compound; symmetry; case; method; remark; result
Sm₂O₂Te(103) [I4/mmm]/Y₃Al₅O₁₂(110) [Ia-3d]; -; -; r²SCAN+rVV10; -; "W_sep 1.29 J m-2; interface dipole 0.29 eV"
Zr-Rh-Au compound Zr₂RhAu; Amm2; 197Au Mössbauer spectrum; DFT (r2SCAN); -; "Au quadrupole splitting 3.40 mm/s; gold electric field gradient (V_zz) 32.0 ×10²¹ V/m²; EFG asymmetry parameter η at the Au site 0.05"
Zr2MnB2; P4/mbm; -; DFT (r2SCAN); -; "Néel temperature 285 K; magnetic transition temperature (MFA) 449 K; Curie-Weiss temperature θ_CW 31 K; minimum magnon velocity v_min 28 km/s"
Ca2CdAs2; Cmc21; -; r²SCAN with spin–orbit coupling; -; intrinsic electrical conductivity divided by the relaxation time at 600 K 7.2e-06 ×10¹⁸ per Ω m s
amorphous Co85Hf15; -; -; DFT (r2SCAN); "a learned potential made the glass; the density missed its lab check"; "Young's modulus (Y) 145.418 GPa; mean coordination by solid-angle shells 12.490; mean bond length by solid-angle shells 2.597 Å"
Ba₈PdAu₂N (barium palladium gold nitride); Cmmm; 197Au Mössbauer spectrum; DFT (r2SCAN); -; "Au quadrupole splitting 0.59 mm/s; gold electric field gradient (V_zz) 5.40 ×10²¹ V/m²; EFG asymmetry parameter η at the Au site 0.48"
LaRuIrSi₂ (lanthanum ruthenium iridium silicide); I-4m2; -; DFT (r2SCAN); -; ruthenium electric field gradient (V_zz) 0.70 ×10²¹ V/m²
Sr-Ir-Al compound Sr₂IrAl₃; P6₃/mmc; -; DFT (r2SCAN); -; "iridium electric field gradient (V_zz) -12.9 ×10²¹ V/m²; EFG asymmetry parameter η at the Ir site 0.00"
ZnBeGe₂As₄; I-4; -; DFT (r2SCAN); -; "per-axis rms displacement of Be atoms from equilibrium at 0 K 0.069 Å; per-axis rms displacement of Zn atoms from equilibrium at 0 K 0.045 Å; per-axis rms displacement of Ge atoms from equilibrium at 0 K 0.040 Å; per-axis rms displacement of As atoms from equilibrium at 0 K 0.040 Å"
Pd-Pt-Al compound Pd₃PtAl₄; R3; -; DFT (r2SCAN); -; "platinum electric field gradient (V_zz) -0.67 ×10²¹ V/m²; EFG asymmetry parameter η at the Pt site 0.00"
tin(IV) sulfide (SnS₂); R-3m; holes; HSE06 with spin–orbit coupling; -; "peak τ-scaled power factor σS²/τ at 300 K 63 ×10¹⁰ W/(m K² s); peak τ-scaled power factor σS²/τ at 600 K 110 ×10¹⁰ W/(m K² s); peak τ-scaled power factor σS²/τ at 900 K 130 ×10¹⁰ W/(m K² s)"
TaW2Mo3; P4/mmm; -; DFT (r2SCAN); -; bandwidth of hyperbolic dispersion 0.00 eV
Sc3RuPt2Ga3; P-62m; -; DFT (r2SCAN); -; "platinum electric field gradient (V_zz) 39.3 ×10²¹ V/m²; EFG asymmetry parameter η at the Pt site 0.00"
Ca4LaO(BO3)3; Cm; Pr on Ca's site, site 4b at 0.13 0.32 0.34, in the growth that favours it most; r²SCAN with HSE06 band edges; further charges may be stable; formation energy (E_F = E_g/2) -0.64 eV
C10H12CoNO7P; P-1; -; r²SCAN+rVV10; -; "average QTAIM charge of N -1.31 e; average QTAIM charge of H 0.22 e; average QTAIM charge of Co 1.48 e; average QTAIM charge of C 0.31 e; average QTAIM charge of P 3.67 e; average QTAIM charge of O -1.36 e"
Rb₃Li₂AgF₉ (rubidium lithium silver fluoride); P-3m1; -; hybrid DFT (HSE06); -; computed energy gap 0.94 eV